Simulation summary

Within rev-vdW-DF2, orthorhombic WTiMo2S8 (No. 44) (under uniaxial strain of +2.4% in the [001] direction) is found to have a volume per atom of 18.3 Å^3/atom. Within hybrid DFT (HSE06), rhombohedral Rh2RuAl4 (No. 160) ((0001)-plane biaxial strain: +1%) is found to have a volume per atom of 14.6 Å^3/atom.